| Formula | Space group | Case | Functional | Remark | Result |
|---|---|---|---|---|---|
| gaseous GeF4(PMe3) | - | name: tetrafluoro(trimethylphosphine)germanium | r2SCAN-D4//ωB97X-D3(BJ) | not checked against measurements | vertical ionization energy 9.93 eV; IE_ad (cation made up of loosely associated fragments) 8.33 eV; AEA (anion consists of loosely bound fragments) 0.94 eV; vertical detachment energy (VDE) of the anion as a loosely bound fragment complex 3.65 eV |
| the gas-phase dissociative electron attachment e⁻ + SbBr2(NH2) → SbBr2 + NH2⁻ | - | - | ωB97M-V//ωB97X-D3(BJ) | not checked against measurements | thermochemical reaction threshold ΔE(0 K) 2.10 eV |
| zincblende GeSi | - | Ta_{i} defect | HSE06 | a lower state may be missing; a charge may not be stable; this method missed its lab check | highest stable defect charge state 2 e |
| HF attack on a GeH2(OH)-TeGeH3 cluster representing GeTe with Ge–Te bond rupture in aqueous medium | - | 3 additional explicit H₂O, etchant at 1 mol L⁻¹, associative reaction path | ωB97M-V/SMD//B3LYP-D4 | this method missed its lab check | relative electronic energy of the pre-reactive complex (separated reactants set to zero) -35.5 kJ/mol; E_elec rel. to isolated reactants (TS1, Ge-F formation, 2 × H transfer) 6.6 kJ/mol; electronic energy change on forming the intermediate adduct from the isolated reactants -4.2 kJ/mol; electronic energy of the second saddle point (Ge-Te breaking) relative to the separated-reactant asymptote 0.5 kJ/mol; relative electronic energy of the product complex (separated reactants set to zero) -10.1 kJ/mol |
| near-interface As dangling bond back-bonded to one Al, one Ga and one In in Al2O3/As-terminated In0.5Ga0.5As(001) | - | 1.0 Å into the In0.5Ga0.5As from interface 2, the lower As-terminated (001) face of In0.5Ga0.5As against Al2O3, total charge 0, reaction: As-H → bare As + H in a nearby bond | HSE06 | one path at one site in one model; the bonds that change differ from those named; an end point may not be fully relaxed; more than one step, with one saddle converged; the path dips below its end; the products have a lower arrangement; not checked against measurements | reverse activation energy 0.63 eV |
| polar orthorhombic (Pca21) Hf0.5Zr0.5O2 with Al on 6.25% of the cation sites and compensating vacancies on 1.56% of the O sites | - | (001) film, -2% biaxial strain, Hf15Zr15Al2O63 SQS cell, homogeneous polarization switching via the tetragonal phase | HSE06 on r2SCAN+rVV10 geometries | - | calculated electronic band gap (at the transition state) 5.2 eV |
| c-BP | - | Na_{B} defect | r2SCAN with HSE06 band edges | not converged with the cell's size; such peaks were too low in GaN | luminescence band maximum for radiative capture of an electron by the defect with charge +1 1.20 eV |
| hydrolytic cleavage by H3O⁺(aq) of the Si–O bond in SiF3-OH | - | 3 additional explicit H₂O, etchant at 1 mol L⁻¹, associative reaction path | r2SCAN-D4/SMD//B3LYP-D4 | this method missed its lab check; probably too high, as the hydronium must stay beside the bond | ΔG_RC relative to isolated reactants (T = 25 °C) 26.3 kJ/mol; first transition-state free energy referenced to the reactants at infinite separation (silicon–oxygen bond formation, 25 °C) 48.9 kJ/mol; ΔG of the first intermediate (adduct) vs. separated reactants at 25 °C 43.6 kJ/mol; ΔG(TS2, 2 H transfers) vs. separated reactants at 25 °C 60.7 kJ/mol; relative Gibbs energy of the adduct INT2 (25 °C, separated reactants as zero) 43.0 kJ/mol; ΔG(separated reactants → Si-O cleavage TS3) at 25 °C 50.2 kJ/mol |
| reaction WHF2(g) + e⁻ → WF2⁻(g) + H(g) | - | - | CCSD(T)//ωB97X-D3(BJ) | not checked against measurements; a ground state's spin is unsure | thermochemical reaction threshold ΔE(0 K) 1.44 eV |
| TaC | Fm-3m, cubic | vacancy-mediated cobalt diffusion, substituting for C, as a complex with a vacant C site | PBEsol on r2SCAN geometries | not checked against measurements; activation energies built on it missed their lab check | migration barrier in all three dimensions 2.60 eV; energy of the highest solute–vacancy exchange transition state above the lowest-energy solute–vacancy pair 1.81 eV |
| diamond cubic Si | - | Ga_{Si} defect, q = -1, n_def = 1 × 10²⁰ cm⁻³, no scattering by free carriers | HSE06 (partly with r2SCAN force constants) + T-matrix and Boltzmann transport | the same calculation in r2SCAN missed its lab check on dopants that give free carriers | mode-averaged phonon-defect scattering rate at ν = 1 THz 0.076 ns⁻¹; mode-averaged phonon-defect scattering rate at ν = 1.5 THz 0.50 ns⁻¹; mode-averaged phonon-defect scattering rate at ν = 2 THz 2.5 ns⁻¹; mode-averaged phonon-defect scattering rate at ν = 3 THz 140 ns⁻¹; mode-averaged phonon-defect scattering rate at ν = 4 THz 99 ns⁻¹; mode-averaged phonon-defect scattering rate at ν = 6 THz 66 ns⁻¹ |
| CHOH adsorbate on molybdenum (110) with ethylbenzene preadsorbed at an areal density of 1.7 nm⁻² | - | 1.75 nm² cell, PhEt: ethylbenzene | r2SCAN+rVV10//rev-vdW-DF2 | the same calculation in rev-vdW-DF2 missed its lab check on clean surfaces; the search may have missed a lower arrangement of the layer | E_form (ref. CH4(g), H2O(g), H2(g)) 1.14 eV |
| the gas-phase ion-pair formation e⁻ + GaFCl → GaF⁺ + Cl⁻ + e⁻ | - | - | r2SCAN-D4//ωB97X-D3(BJ) | not checked against measurements | thermochemical reaction threshold ΔE(0 K) 8.99 eV |
| rhombohedral GeTe | - | Sb_{Te} defect | r2SCAN+rVV10 with HSE06 band edges | this method missed its lab check | highest stable defect charge state 0.00 e; minimum stable charge q_min -1 e |
| ReY2C2 | Pnma, orthorhombic | r2SCAN-relaxed structure, b < a < c | HSE06 + Boltzmann transport with a constant mean free path | the same calculation in r2SCAN missed its lab check; the mean Hall coefficient's sign depends on the scattering that is assumed | Hall carrier density at 295 K from the absolute value of the average Hall coefficient 2.34 ×10²² cm⁻³; 295 K Hall mobility per nm of MFP 0.991 cm2/V·s |
| splitting of chemisorbed CHNH2 into adsorbed CHNH and a hydrogen adatom on Al-terminated Al3Ti(110) | - | - | harmonic transition-state theory on RPBE//rev-vdW-DF2 | - | lg(k_fwd/s⁻¹) at 200 °C 3.0; lg(k_fwd/s⁻¹) at 300 °C 4.7; lg(k_fwd/s⁻¹) at 400 °C 5.9; log10 of the site-normalized backward rate constant in s⁻¹ at unit coverages, 300 °C 3.2 |
| As in place of N at the 180° domain wall on (11-20) in wurtzite AlN | - | the armchair inversion boundary, charge 0, one defect per 107 Å² of wall, wall moving held flat | r2SCAN+rVV10 | not checked against measurements | migration barrier for the domain-wall step through the defect, easier direction 1.794 eV; harder-direction activation barrier for a domain-wall step across the defect 1.794 eV; overall DW propagation barrier across the defect site (easier direction) 2.243 eV; overall barrier to wall passage through the defect, higher-barrier direction 2.243 eV; E_b of the pristine domain wall (same wall area) 2.042 eV |
| rutile TiO2 | P42/mnm | Zn on Ti's site, charge 0, atom: O with 1 O at 1.48 Å and 3 Ti at 2.08 to 2.22 Å, 4.3 Å from the defect | PBEsol ΔSCF on r2SCAN geometries | such values missed their lab check; less sure, as charge may have moved towards the hole | E_B(O 1s) − E_B(O 1s, perfect crystal) 2.50 eV |
| monoclinic HfO2 | P2_1/c, monoclinic | F_{i}-F_{O} pair, charge state 0, at the O site coordinated by 3 Hf at 2.04–2.14 Å | r²SCAN | - | net atomic charge from Bader analysis for one Hf atom 1.9 Å from the center of the defect 2.69 e; net atomic charge from Bader analysis for one Hf atom 2.1 Å from the center of the defect 2.68 e; net atomic charge from Bader analysis for one O atom 2.5 Å from the center of the defect -1.35 e; net atomic charge from Bader analysis for one Hf atom 2.6 Å from the center of the defect 2.65 e; net atomic charge from Bader analysis for one O atom 2.7 Å from the center of the defect -1.28 e; O Bader charge averaged over 2 atoms located 2.8 Å from the center of the defect -1.29 e |
| a-InGaZnO4 (low density, 4.75 g/cc) | - | In atom (neighbours O at 2.11, 2.11, 2.15, 2.16 and 2.24 Å; nearest metal Zn at 2.92 Å; 2.5 Å from the defect) at interstitial H (charge 0; as H on metal; nearest metals In at 2.3 Å, In at 2.5 Å, In at 2.6 Å, Ga at 2.7 Å and In at 2.8 Å) | r²SCAN | a learned potential made the glass; the structure isn't a minimum in HSE06; this method's Ga and In couplings were 30 to 70% too small in two measured radicals; the isotropic part lacks core polarization; this form is never the stable one in HSE06 | a_iso(¹¹⁵In) -135 MHz; smallest-magnitude principal value of the ¹¹⁵In hyperfine tensor -132 MHz; middle eigenvalue of the In-115 hyperfine matrix (ordered by magnitude) -134 MHz; strongest principal hyperfine coupling to the indium-115 nucleus -138 MHz |
| ZnO:Y (P63mc, [Y] = 2.6×10²¹ cm⁻³, 6.25% of Zn sites) | - | neutral dopants in a periodic supercell, undoped r2SCAN lattice parameters, without SOC | LAK on r2SCAN geometries | not checked against measurements | carrier group velocity at the Fermi surface divided by that of the pristine host band, corrected for the array's zone folding 1; fraction of spectral weight remaining in the unfolded band at the Fermi surface (FS) 93 %; contribution of yttrium orbitals to the band on the Fermi surface (FS) 3.6 %; fraction of the band on the replaced host atom prior to doping, at the Fermi surface 2.7 % |
| a-Ga-Zn-O (cation ratio Ga:Zn = 1:2) | - | O atom (bonded to 3 Zn; 3.23 Å from the defect) at an O vacancy (charge 0; the missing O was bonded to 1 Ga and 2 Zn; nearest metals Ga at 1.5 Å, Zn at 1.6 Å, Zn at 2.0 Å, Ga at 3.1 Å and Zn at 3.6 Å) | r²SCAN | not checked against measurements; a learned potential made the glass; with the core hole its sign may differ | initial-state chemical shift of the O 1s binding energy from its mean in the defect-free film -0.69 eV; O 1s binding energy shift in the initial-state approximation, relative to the same atom without the defect -0.05 eV |
| the reaction Ru(tmm)(CO)3* → Ru(CO)3* + tmm* on Ru(0001) precovered with 10.1 H per nm² | - | 1.59 nm² cell, tmm: trimethylenemethane | harmonic transition-state theory on r2SCAN+rVV10//rev-vdW-DF2 | the same calculation in rev-vdW-DF2 missed its lab check on clean surfaces' barriers; the search may have missed a lower arrangement of the layer; DFT didn't follow the whole path; may be too fast, as any rise to the separated fragments isn't counted | log10 of the reactive uptake coefficient at 300 °C, excluding site blocking by the layer 0.0 |
| the reaction cyclo[CCCH(O)CHCH]* → CCHCHCH(C)O* on Ir(211) | - | - | harmonic transition-state theory on rev-vdW-DF2 | this method missed its lab check on barriers | lg(k_fwd/s⁻¹) at 200 °C 4.8; lg(k_fwd/s⁻¹) at 300 °C 6.3; lg(k_fwd/s⁻¹) at 400 °C 7.3; log10 of the reverse rate constant in s⁻¹ at 300 °C 0.5 |
| MgO | Fm-3m, cubic | V_{Mg}-Ni_{Mg} pair, in the lowest-energy configuration along its migration path | HSE06 | a rival form or path lies close; the supercell may bias an open shell's anisotropy; not checked against measurements | min eig(P_ij), elastic dipole tensor, q = -2, E_F − E_VBM = 0 (positive for expansion) 3.9 eV; middle of the three eigenvalues of the elastic dipole P, charge state q = -2, Fermi level pinned at the VBM, P > 0 for expansion 4.5 eV; maximum principal elastic dipole, charge -2, E_F − E_VBM = 0 (positive for expansion) 4.5 eV |
| β-Ga2O3 | - | Ti_{Ga} defect, octahedral Ga site, +1 charge state, free-carrier scattering neglected, defect concentration 1×10²⁰ cm⁻³ | r2SCAN + T-matrix and Boltzmann transport | this method missed its lab check on dopants that give free carriers; the defect's scattering is probably a little low; the change in the bonds probably reaches beyond the atoms calculated; the longest shear waves are probably too slow | mode-averaged phonon-defect scattering rate at ν = 1 THz 0.065 ns⁻¹ |
| gaseous BeMe⁻ | - | singlet, anion of: methylberyllium | ωB97X-D3(BJ) | - | stockholder (Hirshfeld) charge on Be -0.53 e; Hirshfeld fragment charge of the CH3 ligand -0.47 e |
| a-Si3N4 with 4.3 NH2 sites and 4.3 NH sites per nm² of surface | - | O atom (in CH3O3S; bonded to S, and to Si of the surface) of reacted MeSO3H (split into CH3O3S (on Si) and H (on N)), areal coverage of 0.86 per square nanometer | r2SCAN on r2SCAN+rVV10 geometries | one small patch, and a learned potential made the glass; the surface is metastable, as it has a lower form; other products may be lower | Bader effective charge of oxygen in the ground state -1.47 e; net Bader charge of the core-ionized oxygen atom, core-hole charge included -0.86 e; Bader electrons gained by the adsorbate upon core-hole creation (overestimates the charge transfer) 0.14 |
| a-In-Ga-O (cation ratio In:Ga = 2:1) | - | O atom (neighbours Ga at 1.82 Å (which has 3 O), In at 2.12 Å (5 O), In at 2.21 Å (6 O); 3.5 Å from the defect) at an O vacancy (charge +1; the missing O was bonded to 1 In and 2 Ga; nearest metals Ga at 2.1 Å, Ga at 2.5 Å, In at 2.6 Å, In at 3.3 Å and Ga at 3.3 Å) | r²SCAN | a learned potential made the glass; it may ionize in a larger cell; this form is never the stable one in HSE06 | integrated s spin density within the atom's PAW sphere 0.003 electrons; p-projected spin density integrated over the atomic PAW sphere 0.037 electrons |
| wurtzite AlN | - | Pd_{i} defect, best-case growth conditions for incorporation, μ_Pd = -0.13 eV with the elemental standard state as zero | r2SCAN with HSE06 band edges | a lower state may be missing; not checked against measurements | formation energy at the VBM for charge state +1 5.19 eV; formation energy at the VBM for charge state 0 7.11 eV; formation energy at the VBM for charge state -1 12.79 eV; formation energy at the VBM for charge state -2 18.25 eV; defect formation energy with E_F halfway between the VBM and CBM 7.11 eV |
| α-Al2O3 | R-3c | C on Al's site next to C on Al's site, in its lowest form at each charge | HSE06 | the supercell may bias an open shell's anisotropy; not checked against measurements | ε(+4/+3) − E_VBM at ΔV/V = -1.5% (hydrostatic) 0.029 eV; ε(+4/+3) − E_VBM at ΔV/V = +1.5% (hydrostatic) 0.157 eV; CTL (+4/+3) referenced to the valence band edge, +2% in-plane biaxial strain on (001) 0.094 eV; (+4/+3) charge transition level above the VBM at -1% strain under uniaxial stress along [100], most favorable defect orientation 0.052 eV; (+4/+3) charge transition level above the VBM at +1% strain under uniaxial stress along [100], most favorable defect orientation 0.083 eV |
| gas-phase reaction IrH(PF3)4 + NH3 → Ir(NH2)(PF3)4 + H2 | - | - | CCSD(T)//PBE0-D3(BJ) | not checked against measurements; a species has a lower, rearranged form | reaction enthalpy change, ΔH_rxn (298 K) 124.0 kJ/mol |